| formula | space group | theory | result | experimental value |
|---|---|---|---|---|
| CdFe2F6 | C2/c | r2SCAN | mass density 5.42 g/cm^3; E_compound − E_competing phases 75 meV/atom; atomization energy per atom 4.08 eV/atom | - |
| YRhP | P-62m | r2SCAN | mass density 7.21 g/cm^3; E_compound − E_competing phases 66 meV/atom; D(EF) 0.64 per eV per atom | - |
| Eu(OH)2·H2O | Pmc21 | r2SCAN | mass density 4.58 g/cm^3; E_compound − E_competing phases -2 meV/atom; atomization energy per atom 4.11 eV/atom; D(EF) 0.07 per eV per atom | Eu(OH)2(H2O) (phase not stated): density = 4.67 g/cm³ |
| La3BiS6 | P21/m | r²SCAN+rVV10 | mass density 5.53 g/cm^3; E_compound − E_competing phases 7 meV/atom; atomization energy per atom 5.38 eV/atom | - |
| RbKCo2O4 | I-4 | r2SCAN | mass density 4.16 g/cm^3; atomization energy per atom 4.24 eV/atom | - |
| KZn4SbAs2 | R-3m | PBE | mass density 4.91 g/cm^3; E_compound − E_competing phases 4 meV/atom; atomization energy per atom 1.99 eV/atom; D(EF) 0.122 per eV per atom | - |
| CrNbTcO6 | P42nm | r²SCAN+U | mass density 5.70 g/cm^3; E_compound − E_competing phases 12 meV/atom | - |
| Mn3Fe2Co | P3m1 | r2SCAN | mass density 7.34 g/cm^3; atomization energy per atom 3.95 eV/atom; D(EF) 0.58 per eV per atom | - |
| Cs2RbMnO4 | P21/m | r²SCAN+U | mass density 4.36 g/cm^3; E_compound − E_competing phases 5 meV/atom | - |
| lead bromofluoride | P4/nmm | optB86b-vdW | mass density 7.63 g/cm^3; E_compound − E_competing phases -37 meV/atom | - |
| LiOH·H2O | C2/m | r2SCAN | mass density 1.55 g/cm^3; E_compound − E_competing phases -18 meV/atom; atomization energy per atom 3.74 eV/atom | density = 1.51 g/cm³ (monoclinic) |
| Li2RuZnP2 | P4/nmm | r2SCAN | mass density 4.28 g/cm^3; E_compound − E_competing phases 48 meV/atom; atomization energy per atom 3.62 eV/atom; D(EF) 0.15 per eV per atom | - |